Computed values

amorphous In-Zn oxide (In:Zn = 1:1), O atom (of a hydroxyl; neighbours Zn at 2.03 Å (which has 5 O), In at 2.27 Å (6 O), In at 2.36 Å (5 O); H at 0.984 Å; 0.98 Å from the defect) at interstitial H (charge +1; as a hydroxyl; nearest metals Zn at 2.5 Å, Zn at 2.6 Å, Zn at 2.6 Å, In at 2.6 Å and In at 2.8 Å), 1 eV broadening, energy scale calibrated to ZnO's measured peak by LAK with a full core hole on r2SCAN geometries (remark: not checked against measurements; a learned potential made the glass) -> σ$_{peak}$ (O K-edge absorption, 1st of 4 peaks) 0.89 Mb, σ$_{abs}$ at O K-edge peak 2 of 4 0.97 Mb, O K-edge absorption cross section at the 3rd of 4 peaks 1.06 Mb, cross section at the 4th of 4 maxima in the O K-edge XANES 0.41 Mb
amorphous InGaO_x (In/Ga = 2/1), O atom (neighbours Ga at 1.82 Å (which has 4 O), In at 2.15 Å (6 O), In at 2.16 Å (6 O), In at 2.56 Å (6 O)), pristine, quenched model 5, 1 eV broadening, energies calibrated against the measured ZnO peak by LAK with a full core hole on r2SCAN geometries (remark: not checked against measurements; a learned potential made the glass) -> σ$_{peak}$ (O K-edge absorption, 1st of 3 peaks) 1.07 Mb, σ$_{abs}$ at O K-edge peak 2 of 3 0.66 Mb, O K-edge absorption cross section at the 3rd of 3 peaks 0.83 Mb
amorphous InZnO_x (In/Zn = 1/2), O atom (neighbours Zn at 1.93 Å (which has 4 O), Zn at 1.94 Å (4 O), Zn at 2.01 Å (5 O), Zn at 2.46 Å (4 O)), sample from quench run 7, no defects, structurally rearranged to lower energy, line broadening of 1 eV, absolute energy scale set by the measured peak of ZnO by r2SCAN with half a core hole (remark: not checked against measurements; a learned potential made the glass) -> σ$_{peak}$ (O K-edge absorption, 1st of 3 peaks) 1.03 Mb, σ$_{abs}$ at O K-edge peak 2 of 3 0.97 Mb, O K-edge absorption cross section at the 3rd of 3 peaks 0.66 Mb
amorphous InGaZnO$_4$ with a low mass density of 4.75 g cm⁻³, O atom (neighbours Ga at 1.85 Å (which has 4 O), In at 2.02 Å (5 O), Zn at 2.07 Å (4 O)), pristine, quenched model 7, 1 eV broadening, energies calibrated against the measured ZnO peak by r2SCAN with half a core hole (remark: not checked against measurements; a learned potential made the glass) -> σ$_{peak}$ (O K-edge absorption, 1st of 2 peaks) 1.26 Mb, σ$_{abs}$ at O K-edge peak 2 of 2 0.90 Mb
amorphous GaZnO_x (Ga/Zn = 1/1), O atom (neighbours Ga at 1.80 Å (which has 4 O), Zn at 1.94 Å (5 O), Zn at 1.96 Å (4 O)), pristine, quenched model 2, 1 eV broadening, energies calibrated against the measured ZnO peak by r2SCAN with half a core hole (remark: not checked against measurements; a learned potential made the glass) -> σ$_{peak}$ (O K-edge absorption, 1st of 3 peaks) 0.96 Mb, σ$_{abs}$ at O K-edge peak 2 of 3 0.85 Mb, O K-edge absorption cross section at the 3rd of 3 peaks 0.69 Mb
amorphous mixed oxide of indium, gallium and zinc in the atomic proportions 1:1:2, O atom (neighbours Ga at 1.93 Å (which has 3 O), Zn at 1.96 Å (4 O), In at 2.13 Å (5 O), Zn at 2.25 Å (5 O); 3.06 Å from the defect) at an O vacancy (charge 0; the missing O was bonded to 2 Ga and 1 Zn; nearest metals Ga at 1.5 Å, Ga at 1.7 Å, Zn at 2.0 Å, Zn at 3.5 Å and Ga at 3.6 Å), 1 eV broadening applied, energy calibrant: measured ZnO peak by r2SCAN with a full core hole (remark: not checked against measurements; a learned potential made the glass) -> σ$_{peak}$ (O K-edge absorption, 1st of 3 peaks) 0.86 Mb, σ$_{abs}$ at O K-edge peak 2 of 3 0.95 Mb, O K-edge absorption cross section at the 3rd of 3 peaks 0.44 Mb
amorphous GaZnO_x (Ga/Zn = 1/2), O atom (neighbours Ga at 1.89 Å (which has 4 O), Ga at 1.92 Å (4 O), Zn at 2.07 Å (4 O), Zn at 2.25 Å (4 O)), pristine, quenched model 2, 1 eV broadening, energies calibrated against the measured ZnO peak by r2SCAN with a full core hole (remark: not checked against measurements; a learned potential made the glass) -> σ$_{peak}$ (O K-edge absorption, 1st of 2 peaks) 1.47 Mb, σ$_{abs}$ at O K-edge peak 2 of 2 0.42 Mb
amorphous mixed oxide of indium, gallium and zinc in the atomic proportions 2:3:1, O atom (neighbours Ga at 1.90 Å (which has 5 O), Ga at 2.01 Å (5 O), In at 2.17 Å (6 O), Ga at 2.19 Å (5 O); 2.4 Å from the defect) at an O vacancy (charge +2; the missing O was bonded to 1 In and 2 Ga; nearest metals In at 2.1 Å, Ga at 2.3 Å, Ga at 2.5 Å, Ga at 2.6 Å and Ga at 3.5 Å), 1 eV broadening applied, energy calibrant: measured ZnO peak by r2SCAN with half a core hole (remark: not checked against measurements; a learned potential made the glass) -> σ$_{peak}$ (O K-edge absorption, 1st of 2 peaks) 1.40 Mb, σ$_{abs}$ at O K-edge peak 2 of 2 1.09 Mb